First-principles data

Calculations on Zn₃Cd₂SSe₄ [R3m] with PBEsol yield a theoretical VBM–CBM gap of 0.76 eV.
Calculations on MoVN₂ [Pnnm] with HSE06 yield a theoretical VBM–CBM gap of 0.00 eV.
With LC-ωPBE, we obtain for SrSnO₃ (strontium stannate) [Imma] a theoretical VBM–CBM gap of 9.24 eV. Experiment gives SrSnO3 (Pnma) a band gap of 4.0 eV (approximate value).
With HSE03, we obtain for ordered W₀.₅Mo₀.₅Ge₂ [C2/m] a theoretical VBM–CBM gap of 0.00 eV.